Simulation summary

C on Si's site near the interface of nitrided SiO2 on 4H-SiC(11-20), 0.9 Å into the 4H-SiC from interface 2, at a site bonded to 1 C + 2 N + 1 O by HSE (remark: one site in one model) -> net spin moment, q = +1 1 μ_B, C–O bond length, the shortest bond of the C atom, in charge state +1 1.328 Å, IAO charge of the C atom, charge state +1 0.56 e, Hirshfeld spin population of the most spin-polarized atom, C, charge state +1 0.57 μ_B
O-deficient site (V_O) with added S close to the a-Al2O3/a-InGaZnO4 interface, 2.4 Å into the amorphous InGaZnO4 from interface 1 by HSE (remark: one site in one model) -> net spin moment, q = +4 0.00 μ_B, S–O bond length, the shortest bond of the S atom, in charge state +4 1.498 Å, IAO charge of the S atom, charge state +4 1.09 e
regular Ga atom (as a self-trapping site) near the interface of amorphous SiO2 on amorphous InGaZnO4 (model 2), 4.2 Å into the amorphous InGaZnO4 from interface 1, at a site bonded to 4 O by HSE (remark: one site in one model) -> net spin moment, q = 0 0.00 μ_B